Simulation summary

With LAK, we obtain for Hf substituting for Zr in ZrTiSi4 (F222) (25% Hf) an electronic density of states near the Fermi level (within about 0.4 eV) of 0.318 states/eV per atom.
Calculations on S-site As (site 4 of 4) in NbMoS4 (P-3m1, No. 164) (4.17% As) with LDA (remark: doubtful) yield an electronic density of states near the Fermi level (within about 0.4 eV) of 0.450 states/eV per atom.